DFT results

| Formula | Space group | System | Functional | Remark | Calculated E_gap [eV] | experiment |
|---|---|---|---|---|---|---|
| Ca2TaO3 | Immm | P = 4 GPa | DFT-r2SCAN | - | 0.0 | - |
| TiRuFeGe | F-43m | - | PBE0 | - | 2.0 | - |
| wurtzite MgTe | - | -4.5% strain along [11-20], no Poisson relaxation | AM05 | - | 2.5 | unstrained MgTe (β, wurtzite, P63mc): band gap 3.49 eV (direct) |
| YbScRh2Te2 | P-4m2 | +1% equibiaxial strain in (001) | DFT-HSE06 | 4f levels left out | 0.0 | - |
| NiPd2Co | I4/mmm | - | PBEsol+DMFT | - | 0.0 | - |
| ordered ZrVS3.5Se0.5 | Cm | lattice parameters set to Zr2Sn2S7Se values | DFT-HSE06 | - | 0.9 | - |
| In4GaB2P7 | Imm2 | +1% equibiaxial strain in (010) | DFT-HSE06 | - | 1.0 | - |
| Cr2Fe | Cmcm | - | MVS | - | 0.0 | - |
| gamma-TiAl | P4/mmm | +1.5% shear strain between [110] and [001] | v2-sregTM | - | 0.0 | unstrained TiAl (phase not stated): band gap 0 eV (metallic, no gap) |
| C4H11NO2S | Pmn21 | +3.38% shear strain between [100] and [001] | optB88-vdW | - | 6.4 | - |
| C12H11Cl3CoN6 | P-1 | P = 3 GPa | rVV10 | - | 1.1 | - |
| AuSbSe | C2/m | lattice parameters set to AuSbTe values | DFT-HSE06 | - | 0.0 | - |
| ordered Ga0.5Al0.5Bi | Pmm2 | -3% equibiaxial strain in (001) | DFT (LDA) | - | 0.0 | - |
| Sr4AuAg3 | Pmm2 | - | DFT-HSE06 | - | 0.0 | - |
| LaCrO4 | I41/a | opposite spins on successive (001) layers | TASK | - | 0.0 | - |
| IrSnTe4 | P2/m | - | BEEF-vdW | - | 0.0 | - |
| BaZnInGa2 | Imm2 | - | DFT-HSE06 | - | 0.0 | - |
| Ge2SnSiO8 | Pmmm | +2% uniaxial strain along [001], other dimensions held | DFT-HSE06 | - | 3.3 | - |
| LaAu | P63/mmc | lattice parameters set to LaPt values | DFT-PBEsol | - | 0.0 | - |
| Na5FCl4 | I4/mmm | lattice parameters set to Ag5FCl4 values | DFT-r2SCAN | - | 5.1 | - |
| ordered Mg0.6Zn0.3Hg0.1S0.2Te0.8 | Cm | +2% (100) biaxial strain, out-of-plane dimension fixed | DFT-HSE06 | - | 1.7 | - |
| C7H8N4S | P21 | -2% equibiaxial strain in (001) | r2SCAN+D3(BJ) | - | 2.7 | - |
| Sc5SnTe4 | I4/m | - | DFT-r2SCAN | - | 0.0 | - |
| InNbO4 | P2/c | +1.6% strain along [100], no Poisson relaxation | DFT-r2SCAN | - | 3.6 | - |
| Fe4Ti3Si | Im-3m | P = 15 GPa | DFT-PBEsol | - | 0.0 | - |
| ZnY2Pd3 | P4/mmm | -2% biaxial strain in the (001) plane | DFT-HSE06 | - | 0.0 | - |
| Pt2MoTeSe5 | Cm | - | DFT-HSE06 | - | 0.0 | - |
| Mg2HfPb | P4/mmm | - | HISS | - | 0.0 | - |
| Ga3PAs2 | C2/m | C2/m ordering, 50% unlike pairs | DFT-HSE06 | - | 0.0 | - |
| URh2Si2 | I4/mmm | +3.6% equibiaxial strain in (110) | optB86b-vdW | - | 0.0 | - |
| Ga4Al3InAs6Sb2 | Cm | - | DFT-PBEsol | - | 0.2 | - |
| NbMoTi4Si2C8 | Pm | - | HSEsol | - | 0.0 | - |